Simulation summary

Task: estimate the rSCAN result for ordered Pt2Ge0.25Si0.75 [C2/m].
Answer: DOS near EF (about ±0.4 eV) 0.256 states/eV per atom

Q: What does PW91 give for rock-salt YBi [Fm-3m]?
A: The DOS near EF (about ±0.4 eV) is 0.167 states/eV per atom.

Task: estimate the r²SCAN result for Sn5Ge [P1] (remark: doubtful).
Answer: DOS near EF (about ±0.4 eV) 0.083 states/eV per atom

Task: estimate the PBEsol result for zinc on the nickel site (Zn_Ni) in PdNi [R-3m] (sublattice concentration 1/16).
Answer: DOS near EF (about ±0.4 eV) 1.405 states/eV per atom, degree of spin polarisation around EF -58.38 % and maximum local spin moment 0.797 Bohr magnetons

Q: What does PBEsol give for PdPt3Ge2Si2 [Pm]?
A: The DOS near EF (about ±0.4 eV) is 0.260 states/eV per atom and the enthalpy of mixing ΔH_mix from the Pmn21 end members Pd2GeSi and Pt2GeSi is -10.51 meV atom⁻¹.

Q: What does LDA give for a neutral Li interstitial in SnSiGe2 [P3m1] (36-atom cell)?
A: The DOS near EF (about ±0.4 eV) is 0.133 states/eV per atom.

Q: What does PBE+D3(BJ) give for Sc2TeSe [P3m1]?
A: The DOS near EF (about ±0.4 eV) is 0.592 states/eV per atom.

Q: What does SCAN give for LaAuSb2 [P4/nmm]?
A: The DOS near EF (about ±0.4 eV) is 0.276 states/eV per atom.